Calculated properties

Within r²SCAN, O trapped at a vacancy of Al in TiAl in P4/mmm (O next to 1 Al and 4 Ti, one Ti atom moved from its own site to a site of Al, including the vacancy's formation, O taken from O2 gas, removed Al referred to the pure element) (remark: not checked against measurements; run without spin, though r2SCAN would give the crystal moments) is found to have a dissolution energy neglecting zero-point vibrations of -2.06 eV and an E_sol (with ZPE) of -2.03 eV.
Within r²SCAN, F trapped at a vacancy of O in IrO2 in P42/mnm (F next to 3 Ir and 1 O, including the vacancy's formation, F taken from HF with release of H2, removed O referred to the pure element) (remark: not checked against measurements) is found to have a dissolution energy neglecting zero-point vibrations of 2.86 eV and an E_sol (with ZPE) of 2.82 eV.
Within RPBE on rescaled r²SCAN geometries, the bound Cl–vacancy pair, with the vacancy on the Ru site, in Al3Ru2 in I4/mmm, No. 139 (Cl coordinated by 4 Ru and 5 Al, one Al displaced from its site onto the Ru sublattice, vacancy formation energy included, Cl referenced to Cl2 gas and removed Ru to elemental Ru) (remark: not checked against measurements) is found to have a dissolution energy neglecting zero-point vibrations of 4.00 eV and a solution energy E_sol with r²SCAN ZPE of 4.04 eV.
One Xe atom in densified amorphous SiO2 (at one cell's lowest site, centred 2.95 Å from the nearest atom of the undisturbed glass, closest contact Xe to O 3.15 Å) was studied in PBE0-D3(BJ) on r²SCAN+rVV10 geometries (remark: not checked against measurements; the glass is a bond-switching model), where its ΔE_sol (free gas → dissolved state, negative if exothermic) equals -0.04 eV.
Within r²SCAN, Sn on N's site in ZrN in Fm-3m (remark: not checked against measurements) is found to have a Sn impurity formation energy, referenced to bulk Sn and N2 of 10.19 eV.
One Xe atom in PSG with a 1:8 P:Si atomic ratio (modeled as Si32P4O74) (lowest-energy solute site in one amorphous cell, centred 2.72 Å from the nearest atom of the solute-free host, minimum solute–host separation r(Xe–O) = 2.98 Å) was studied in r²SCAN+rVV10 (remark: not checked against measurements; the glass is a bond-switching model), where its ΔE_sol (free gas → dissolved state, negative if exothermic) equals 0.29 eV and its zero-point energy correction to the solution energy equals 0.01 eV.
Within r²SCAN, Ag on N's site in Mo2N in I41/amd (remark: not checked against measurements; the host's order may not be its lowest; the perfect host can distort, which makes this less sure) is found to have an Ag impurity formation energy, referenced to bulk Ag and N2 of 7.58 eV.
Within PBEsol on r²SCAN geometries, a Mg-on-Ru substitution in ruthenium aluminide (RuAl) in Pm-3m, No. 221 (remark: not checked against measurements) is found to have a solution energy of Mg relative to bulk Mg and bulk Ru of 0.86 eV.